Simulation summary

At the the Boltzmann equation for a metal (r²SCAN, scaled by Ziman's formula, with PBEsol's spin-orbit correction) level, ThB2C (R-3m) (spin-orbit: if heavy) shows an electrical resistivity due to phonon scattering at 77 K in the Ziman approximation, using r2SCAN with any correction for spin-orbit interaction of 1.53 μΩ·cm. At the HSE06, on the structure from r²SCAN, of the electrons alone, at long wavelengths level, Li2O2 (P-6m2) shows a n (HSE06) of 1.638 and an optical birefringence from the HSE06 hybrid functional of 0.293. At the r²SCAN with the gap of HSE06, with independent particles level, ScGaTi2TaSbO12 (Cm) shows a film k at 193 nm of 0.90 and a Re(ñ) of the film at 193 nm of 2.24. According to r2SCAN meta-GGA, Co2TaGa (Fm-3m) has a shear modulus G of 107 GPa and a modulus of elasticity in tension of 276 GPa. According to r2SCAN meta-GGA, Ti3SnO (Cmcm) has a bulk elastic modulus of 146 GPa. At the PBEsol, with HSE06's band energies level, Li4In3AlGe4 (P-43m) (carriers: holes) shows a hole mobility along the highest-mobility axis (full matrix elements) of 320 cm² V⁻¹ s⁻¹, a weighted hole mobility μ(m*_DOS/m_e)^(3/2) of 530 cm² V⁻¹ s⁻¹, a τ_m (holes) of 56 fs, an abs(S) at n_h = 10¹⁸ cm⁻³ (same model) of 490 μV/K, a percentage of hole resistivity due to acoustic phonon scattering (rounded to the nearest 5%) of 10 % and a m*_DOS,h (HSE06 bands) of 1.41 m_0. According to r2SCAN meta-GGA, BaSiO3 (P-1) (temperature: 300) has a lattice contribution to the thermal conductivity at 300 K, maximized over direction (Boltzmann equation, r2SCAN functional) of 1.49 W/mK, a direction-averaged phonon thermal conductivity of the isotopically pure crystal at 300 K from the Boltzmann transport equation with r2SCAN of 1.15 W/mK, a Γ_4ph/Γ_total of heat-carrying phonons at 300 K (r2SCAN, BTE) of 10.3 %, a Λ at κ_cum/κ_L = 0.5 (r2SCAN phonon BTE, 300 K) of 11.4 nm, a κ_lat along the a axis at 300 K from the phonon Boltzmann equation in r2SCAN of 1.09 W/mK and a r2SCAN lattice thermal conductivity κ_L in the b direction at 300 K from the phonon Boltzmann equation of 1.05 W/mK. According to r²SCAN+rVV10, HgMo3S6 (P6_322) has a formation energy per atom of -0.82 eV atom⁻¹.